Calculated properties

Calculations on a surface Co atom (bonded to 7 Si, and to Zr of the adsorbate; 0.6 Å below the adsorbate-free surface's top heavy atom; one of 3 alike) beside intact adsorbed ZrCp(NMe2)3 on (111)-oriented CoSi2 with a bare surface ending in the atomic planes Si, Co, Si (adsorbate coverage of 0.91 per nm²) with r2SCAN+rVV10 (remark: partly dissociated, with a bond stretched by over 18%) yield a min. Co-Si bond distance of 2.26 angstrom, a longest Co–Si bond length of 2.33 angstrom and a d(Co–Zr_ads) of 3.22 angstrom.